Computed values

Formula  Space group  Theory  Result
Br9P2Rb3  P-3m1, trigonal  r2SCAN+rVV10  per-atom electron population of the occupied Rb(4p) states 6.0; occupied Rb 4p band centre relative to the VBM -10.31 eV; per-atom electron population of the occupied P(3p) states 2.6; per-atom electron population of the occupied Br(4p) states 5.4; occupied Br 4p band centre relative to the VBM -2.47 eV
FeGeK2O4  I-4, tetragonal  r2SCAN+U  magnetization M 0.00 μB per atom
Ti4Mo3Ni  Pmmm  DFT (r2SCAN)  cell volume per atom 15.1 Å³/atom
Ag5ZnGa4  C2/m  DFT (r2SCAN)  Fermi-level density of states 0.29 per eV per atom
CaCdO6Si2  P-1, triclinic  r2SCAN shifted to the HSE06 gap  principal index of refraction at λ = 589 nm with vibration direction 35° from c 1.68; refractive index n at 51° from [010] (λ = 589 nm) 1.69; index of refraction at 10° to the a-axis for a wavelength of 589 nm 1.70
NiO9S3  Cc, monoclinic  r2SCAN+U  electron effective mass for density of states calculations 6.0 m₀; N_C (300 K) 3.7e+20 cm⁻³; energy of the next same-spin conduction band above the lowest conduction band 0.04 eV; effective hole mass 6.4 m₀; m_dh* 6.1 m₀; effective density of states for holes at T = 300 K 3.8e+20 cm⁻³
Cs3LaAc2S6  C2/m  r2SCAN+rVV10  cell volume per atom 33.8 Å³/atom
Nb2W3Mo4  P-3m1  DFT (r2SCAN)  per-atom electron population of the occupied Nb(4d) states 4.2; centroid of the occupied Nb 4d PDOS (E_F = 0) -2.57 eV; per-atom electron population of the occupied W(5d) states 4.8; centroid of the occupied W 5d PDOS (E_F = 0) -2.74 eV; per-atom electron population of the occupied Mo(4d) states 5.2; centroid of the occupied Mo 4d PDOS (E_F = 0) -2.59 eV